First-principles data

Formula	Case	Functional	Remark	Result
non-crystalline HfO2 with 6.7 surface OH groups per square nanometer	tricarbonyl(trimethylenemethane)ruthenium adsorbed on a full inhibitor layer of trimethoxy(propyl)silane (bound by Si(nPr)(OMe)3 + H* → SiC5H13O2* + CH4O; 2.5 per nm²), less one molecule per cell,, simulation cell cross-section 1.19 nm²	r2SCAN+rVV10	not checked against measurements; one patch of a glass that a learned potential made	non-dissociative adsorption energy (negative if bound) -0.70 eV
gaseous [MoCl5]2	-	ωB97M(2)//PBE0-D3(BJ)	a ground state's spin is unsure	broken-symmetry (BS) singlet energy referenced to the triplet 0.5 kJ/mol